Q: What does r2SCAN+rVV10//rev-vdW-DF2 give for the reaction BOH* → OH* + B* on Mo(111) (remark: the same calculation in rev-vdW-DF2 missed its lab check)?
A: The activation barrier relative to the adsorbed reactant is 0.60 eV.

Q: What does r2SCAN+rVV10//rev-vdW-DF2 give for the AlBrI3* → AlI3* + Br* step on the Al-terminated γ-TiAl(110) slab (remark: the same calculation in rev-vdW-DF2 missed its lab check; the slab's lower magnetic state isn't used; a reactant or product has no intact minimum)?
A: The activation barrier relative to the adsorbed reactant is 0.67 eV.